First-principles data

With HISS, we obtain for Ga₂GeSe [No. 122] a calculated energy band gap of 1.44 eV. Calculations on the (100) surface of HfPtPdCu [No. 119] (5.9 Å film) with HSE06 yield a calculated energy band gap of 0.00 eV. Calculations on the (100) surface of BeZn₄S₅ [No. 119] (3.7 Å film) with mBEEF yield a calculated energy band gap of 3.57 eV. With HSE06, we obtain for the (111) surface of Ni₆Zn₂C [No. 225] (12.5 Å film) a calculated energy band gap of 0.00 eV.